## AlBN2 (space group P3m1)
GGA-PBEsol results
B0: 253 GPa

## Be1 Ca1 H1 P1 (space group P3m1)
HSE results
calculated electronic band gap: 1.81 eV

## Na2ScH5 (space group P4/mmm)
r²SCAN results
E_f: -0.20 eV per atom

## C3 Nb1 Ta2 V1 (space group Cm)
GGA-PBEsol results
E_f: -0.66 eV per atom